r2SCAN+SOC gives electron transport in Lu4Zr3O12 in P1, no. 1 a highest power factor over relaxation time (300 K) of 7.9 ×10¹⁰ W/(m K² s), a highest power factor over relaxation time (600 K) of 8.9 ×10¹⁰ W/(m K² s) and a highest power factor over relaxation time (900 K) of 9.6 ×10¹⁰ W/(m K² s).
HSE06+SOC predicts that monoclinic NaSbS2 has a undoped Seebeck coefficient (best conducting, 900 K) of -120 μV/K, a undoped Seebeck coefficient (second, 900 K) of -211 μV/K and a undoped Seebeck coefficient (third, 900 K) of 771 μV/K.
r2SCAN+rVV10 predicts that Ba2SrTe3 in P-3m1, no. 164 has an energy above hull of 6 meV/atom, a cohesive energy of 4.40 eV/atom, a density of 5.02 g/cm³ and a formation energy with spin-orbit coupling of -2.076 eV/atom.
HSE06+SOC predicts that electrons in Zr2RuPdSb2 in I-42d has a Seebeck coefficient at 600 K (doping 1e+18 per cm³) of -606 μV/K, a Seebeck coefficient at 600 K (doping 1e+19 per cm³) of -409 μV/K, a Seebeck coefficient at 600 K (doping 1e+20 per cm³) of -219 μV/K and a Seebeck coefficient at 600 K (doping 1e+21 per cm³) of -76 μV/K.